Simulation summary

initially bare TiN(100), with N replaced by 2 O at 5.6 per nm², recoil ejection of TiO from the surface, kick along the outward normal to the group TiO as a whole with ligands that it shared with its neighbours, which has 1 Ti-N, 3 Ti-O and 1 O-Ti bonds to the surface and whose Ti is outermost, 0.71 nm² cell at 0 K, one trajectory after a recoil of 13.4 eV by r2SCAN molecular dynamics => kinetic energy of TiO along the surface normal at t = 92.98 fs 1.20 eV, kinetic energy of TiO along the surface normal at t = 124.52 fs 0.54 eV